Crystal; Symmetry; System; Theory; Remark; Relative energy (lowest-energy step site set to zero) [eV]
Ru; P63/mmc; P adatom on the (0001) surface, unreconstructed vicinal (01-19) surface with alternating A and B steps, mean terrace width 10.5 Å, P in an hcp site at the close-packed B step (triangular microfacet), bound to 1 step-edge and 2 terrace Ru atoms, one P per 8.1 Å of step length; GGA-PBEsol; "not checked against measurements; on a coarse k-mesh; may be a saddle"; 0.70
Rh; Fm-3m; N adatom on the (111) surface, non-reconstructed (332) vicinal, 12.3 Å terraces separated by close-packed type-B steps with triangular microfacets, N at the step in 1-fold coordination with edge Rh, N–N spacing 8.0 Å along the step; GGA-PBEsol; "not checked against measurements; on a coarse k-mesh; may be a saddle"; 1.60